DFT results

Task: estimate the r2SCAN meta-GGA result for hexagonal FePb₃Zr₅ (P6₃/mcm, No. 193).
Answer: net magnetic moment μ 0.12 Bohr magnetons per atom